DFT results

ordered Cd₀.₅Hg₀.₅Te (P4̄m2) | PBE+D3 (remark: doubtful) | polycrystalline shear modulus in the Voigt-Reuss-Hill approximation: 9.14 GPa | polycrystalline Young's modulus (Hill): 25.45 GPa | isotropic Poisson ratio (VRH): 0.392 | vL (polycrystal): 2.780 km/s | polycrystalline shear wave velocity: 1.173 km/s | Debye temperature ΘD from the average sound velocity: 120.2 K
MgCr2O4 (Fd-3m), Mn substituting for Cr, 12.5% Mn | mBJ (remark: not the ground state) | net magnetic moment of the simulation cell (spin only): 25 μB | largest local spin magnetic moment μ_spin: 3.590 μB